First-principles data

## WNi4Al3 (No. 139), -2% [001] uniaxial strain
r2SCAN meta-GGA results
cell length a: 4.216 Å
length of lattice vector c: 11.04 Å
mass density: 8.458 g/cm^3
⟨dNN⟩: 2.507 Å
shortest Al nearest-neighbour distance: 2.495 Å
distance from Al to its farthest first-shell neighbor: 2.981 Å

## La2Mn3ZnSi4 (P-4m2), spins ferromagnetic
DFT (PBEsol) results
cell length a: 4.037 Å
length of lattice vector c: 10.42 Å
mass density: 6.064 g/cm^3
⟨dNN⟩: 2.556 Å

## Ta3Rh5 (No. 65), ε_biax = -1.2% in the (010) plane
r2SCAN meta-GGA results
cell length a: 7.484 Å
lattice constant b: 8.239 Å
length of lattice vector c: 3.916 Å
mass density: 14.54 g/cm^3
⟨dNN⟩: 2.656 Å
shortest Ta nearest-neighbour distance: 2.613 Å

## GaBiO (R-3m)
r2SCAN+rVV10 results
cell length a: 3.320 Å
length of lattice vector c: 34.16 Å
mass density: 9.004 g/cm^3
⟨dNN⟩: 2.393 Å

## VAs (No. 109)
r2SCAN meta-GGA results
cell length a: 3.291 Å
length of lattice vector c: 11.06 Å
mass density: 6.980 g/cm^3
⟨dNN⟩: 2.482 Å
measured: VAs (Pnma): density = 6.28 g/cm³

## Ti2VNi3 (No. 166), -2% [1-100] uniaxial strain
r2SCAN meta-GGA results
cell length a: 4.756 Å
length of lattice vector c: 11.60 Å
mass density: 6.991 g/cm^3
⟨dNN⟩: 2.494 Å
shortest Ni nearest-neighbour distance: 2.372 Å
distance from Ni to its farthest first-shell neighbor: 2.422 Å

## Ag3Al5 (No. 8)
r2SCAN meta-GGA results
cell length a: 17.91 Å
lattice constant b: 2.923 Å
length of lattice vector c: 5.017 Å
mass density: 5.826 g/cm^3
⟨dNN⟩: 2.743 Å
conventional unit cell angle β: 95.38 deg

## HgZn3S3Te (No. 160), ε_biax = -0.8% in the (0001) plane
r2SCAN meta-GGA results
cell length a: 3.949 Å
length of lattice vector c: 40.50 Å
mass density: 5.651 g/cm^3
⟨dNN⟩: 2.407 Å
shortest Zn nearest-neighbour distance: 2.336 Å
distance from Zn to its farthest first-shell neighbor: 2.639 Å

## MgLa2Zn3Al4 (P-4m2)
r2SCAN meta-GGA results
cell length a: 4.342 Å
length of lattice vector c: 11.03 Å
mass density: 4.840 g/cm^3
⟨dNN⟩: 2.719 Å

## MAX-phase Zr2InN, +0.5% [0001] uniaxial strain
r2SCAN meta-GGA results
cell length a: 3.288 Å
length of lattice vector c: 14.97 Å
mass density: 7.376 g/cm^3
⟨dNN⟩: 2.489 Å
shortest Zr nearest-neighbour distance: 2.275 Å
distance from Zr to its farthest first-shell neighbor: 2.275 Å
measured: unstrained Zr2InN (MAX phase, P63/mmc): a = 3.27, c = 14.83 Å; unstrained Zr2InN (hexagonal, P63/mmc): density = 7.53 g/cm³ (X-ray density)

## TiVO4 (No. 26), ε_biax = -0.75% in the (001) plane
DFT (PBEsol) results
cell length a: 3.752 Å
lattice constant b: 8.648 Å
length of lattice vector c: 5.821 Å
mass density: 2.862 g/cm^3
⟨dNN⟩: 1.809 Å
shortest V nearest-neighbour distance: 1.728 Å

## Cs2BiF6 (No. 225)
r2SCAN meta-GGA results
cell length a: 9.284 Å
mass density: 4.888 g/cm^3
⟨dNN⟩: 2.393 Å

## Co2Al3 (P-3m1), +2% biaxial strain in the (11-20) plane
r2SCAN meta-GGA results
cell length a: 4.034 Å
length of lattice vector c: 4.931 Å
mass density: 4.833 g/cm^3
⟨dNN⟩: 2.417 Å
shortest Co nearest-neighbour distance: 2.398 Å
distance from Co to its farthest first-shell neighbor: 2.747 Å

## Cu2InAlO4 (P2/m), -1% biaxial strain in the (100) plane
r2SCAN meta-GGA results
cell length a: 5.427 Å
lattice constant b: 3.028 Å
length of lattice vector c: 5.928 Å
mass density: 5.927 g/cm^3
⟨dNN⟩: 1.886 Å
shortest O nearest-neighbour distance: 1.837 Å

## CsBiSSe (No. 160), ε_biax = -0.8% in the (0001) plane
HSE06 hybrid DFT results
cell length a: 4.224 Å
length of lattice vector c: 24.80 Å
mass density: 5.886 g/cm^3
⟨dNN⟩: 3.037 Å
shortest Cs nearest-neighbour distance: 3.464 Å
distance from Cs to its farthest first-shell neighbor: 3.598 Å

## Ir3Cd7 (No. 229), ε_biax = -1% in the (111) plane
r2SCAN meta-GGA results
cell length a: 9.421 Å
mass density: 10.84 g/cm^3
⟨dNN⟩: 2.747 Å
shortest Ir nearest-neighbour distance: 2.715 Å
distance from Ir to its farthest first-shell neighbor: 2.817 Å
out-of-plane strain normal to (111): 1.338 %